formula  functional  remark  n-SBH [eV]  p-SBH [eV]
W (110)/monolayer MoTe$_{2}$ contact  r2SCAN+rVV10 with HSE06 band edges  this method failed a lab check: a barrier's change between two contacts, against spectra  0.666  0.710
Im-3m Ta(110) on Fddd Sc2Te3(001)  r2SCAN+rVV10 with HSE06 band edges  this method failed a lab check: a barrier's change between two metals on one substrate  0.106  0.223